We ran B3LYP-D4/C-PCM on the second transition state in the aqueous cleavage of the Si-N bond of SiF2-NH in the ring SiF2NH(SiH2NH)2 (a cluster model of silicon nitride) by HF (3 further explicit waters, etchant at 1 mol/L, associative path; at this point: 2 H transfers) and found that its r(Si–N_leaving) is 1.765 Å and its magnitude of the imaginary wavenumber is 521 cm⁻¹.

When an O atom (bonded to 1 In, 2 Ga and 1 Zn at 1.91 to 2.25 Å) in amorphous InGaZnO4 (cooled at 270 K/ps) (defect-free, quenched sample 5) is calculated with LAK on r2SCAN geometries (remark: such values missed their lab check; a learned potential made the glass; the sign means little, as η is near 1), the ¹⁷O NMR quadrupolar coupling parameter C_Q is -2.16 MHz.

When the reaction SiCH2CHCH2* → CH2CHCH2* + Si* on Ni-terminated δ-Ni2Si(100) (axes b < a < c) is calculated with r2SCAN+rVV10//rev-vdW-DF2 (remark: not checked against measurements; the surface itself rearranges), the energy of reaction with all species adsorbed separately is 0.31 eV.

When a free-standing (100) slab of polar orthorhombic (Pca21) ZrO2 with 6 cation layers (polar axis c, at +3% biaxial strain, bare) is calculated with r2SCAN+rVV10 (remark: not checked against measurements; it may have no barrier to the lower form; only metastable), the cation interlayer distance d_1,2, counted from the higher-vacuum-level face is 2.732 Å, the cation interlayer distance d_2,3, counted from the higher-vacuum-level face is 2.592 Å, the cation interlayer distance d_3,4, counted from the higher-vacuum-level face is 2.604 Å, the cation interlayer distance d_4,5, counted from the higher-vacuum-level face is 2.606 Å and the cation interlayer distance d_5,6, counted from the higher-vacuum-level face is 2.601 Å.